Calculated properties

BiNO4 (Aem2, No. 39) | LDA | hole mass (harmonic mean over directions): 2.891 m_e
NaH3O2 (Pbca), sheet, 2 layers | r2SCAN+D3(BJ)-ATM (remark: doubtful) | hole mass (harmonic mean over directions): 6.869 m_e
V2Ti2O7 (P-1, No. 2) | r2SCAN (remark: doubtful) | hole mass (harmonic mean over directions): 2.114 m_e
K4LiCuAsSb (Cm, No. 8) | PBEsol+D3 (remark: doubtful) | hole mass (harmonic mean over directions): 2.808 m_e
hafnium germanate (I41/amd, No. 141) | MS2 | hole mass (harmonic mean over directions): 2.385 m_e
scandium arsenate (Cmcm, No. 63) | GAM (remark: doubtful) | hole mass (harmonic mean over directions): 3.066 m_e
Cs2KAu3C6 (C2/m, No. 12) | GAM | hole mass (harmonic mean over directions): 0.812 m_e | energy of mixing from CsAuC2 and KAuC2 in the P4/mmm structure: 9.843 meV/atom
MgHg3STe3 (Amm2, No. 38) | TASK | hole mass (harmonic mean over directions): 0.125 m_e
KAgReBrCl5 (P1, No. 1) | PBEsol (remark: doubtful) | hole mass (harmonic mean over directions): 2.400 m_e
Ta2RuNiSi2 (R3m, No. 160) | r2SCAN+rVV10 | hole mass (harmonic mean over directions): 0.658 m_e
PbAt2 (R-3m, No. 166) | LAK | hole mass (harmonic mean over directions): 0.554 m_e
Pd2GeO6 (C2/m, No. 12), freestanding sheet, 2-layer stack | rVV10 | hole mass (harmonic mean over directions): 2.430 m_e